Calculations on the reaction 1/2 [Cu(iPr-amd)]2(g) + 3 Al(CH3)3(g) + 7/2 H2(g) → CuAl2(s) + Al(iPr-amd)(CH3)2(g) + 7 CH4(g) (iPr-amd: N,N'-diisopropylacetamidinate) with optB88-vdW//rev-vdW-DF2 (remark: this method missed its lab check, putting depositions too far uphill) yield a ΔE_elec of reaction of -6.84 eV, a reaction free energy ΔG(T = 200 °C, p_i = 1 bar for each gas) of -6.19 eV, a reaction free energy ΔG(T = 300 °C, p_i = 1 bar for each gas) of -6.18 eV and a reaction free energy ΔG(T = 400 °C, p_i = 1 bar for each gas) of -6.15 eV. Calculations on the reaction Ru(CH2CHCHCH2)(CO)3(g) + 9/16 chd(g) → Ru(s) + 15/16 C6H6(g) + 13/16 CH2CHCHCH2(g) + 3/2 CO2(g) (chd: 1,3-cyclohexadiene) with rev-vdW-DF2 (remark: this method missed its lab check, putting depositions too far uphill) yield a ΔE_elec of reaction of -1.12 eV, a reaction free energy ΔG(T = 200 °C, p_i = 1 bar for each gas) of -2.08 eV, a reaction free energy ΔG(T = 300 °C, p_i = 1 bar for each gas) of -2.27 eV and a reaction free energy ΔG(T = 400 °C, p_i = 1 bar for each gas) of -2.46 eV. With optB88-vdW//rev-vdW-DF2, we obtain for the reaction Nb(CH3)3Cl2(g) + 3 SiH3CH3(g) → NbSi2(s) + SiCl2(g) + 3/2 H2(g) + 6 CH4(g) (remark: this method missed its lab check, putting depositions too far uphill) a ΔE_elec of reaction of -3.60 eV, a reaction free energy ΔG(T = 200 °C, p_i = 1 bar for each gas) of -5.51 eV, a reaction free energy ΔG(T = 300 °C, p_i = 1 bar for each gas) of -5.95 eV and a reaction free energy ΔG(T = 400 °C, p_i = 1 bar for each gas) of -6.38 eV. With RPBE//rev-vdW-DF2, we obtain for the reaction IrCl(CO)3(g) + 1/2 H2(g) → Ir(s) + 3 CO(g) + HCl(g) (remark: this method missed its lab check, putting depositions too far uphill) a ΔE_elec of reaction of 2.04 eV, a reaction free energy ΔG(T = 200 °C, p_i = 1 bar for each gas) of 0.26 eV, a reaction free energy ΔG(T = 300 °C, p_i = 1 bar for each gas) of -0.08 eV and a reaction free energy ΔG(T = 400 °C, p_i = 1 bar for each gas) of -0.42 eV.